{"compound": "SiH4 on α-quartz SiO2(0001) with a surface F density of 9.7 nm⁻²", "system": "adsorbed as the whole molecule, 0.70 per square nanometre", "method": "r²SCAN+rVV10", "deformation energy of the surface [eV]": 0.00, "E_def(adsorbate) [eV]": 0.00, "E_int between the deformed adsorbate and surface [eV]": -0.17, "E_ads,nl (nonlocal dispersion part of the adsorption energy) [eV]": -0.11, "ΔZPE_ads [eV]": 0.04, "highest harmonic vibrational frequency of the adsorbate [cm^-1]": 2248}
{"compound": "pyridine adsorbed on amorphous HfO2 with 6.7 OH per nm²", "system": "adsorbed as the whole molecule, 0.84 per square nanometre", "method": "r²SCAN+rVV10", "remark": "one small patch, and a learned potential made the glass", "deformation energy of the surface [eV]": 0.22, "E_def(adsorbate) [eV]": 0.01, "E_int between the deformed adsorbate and surface [eV]": -1.60, "E_ads,nl (nonlocal dispersion part of the adsorption energy) [eV]": -0.49}
{"compound": "PhSH adsorbed on Si(100)-(2×1), with one Cl on each dimer atom", "system": "adsorbed as the whole molecule, 0.85 per square nanometre", "method": "r²SCAN+rVV10", "deformation energy of the surface [eV]": 0.00, "E_def(adsorbate) [eV]": 0.00, "E_int between the deformed adsorbate and surface [eV]": -0.38, "E_ads,nl (nonlocal dispersion part of the adsorption energy) [eV]": -0.26}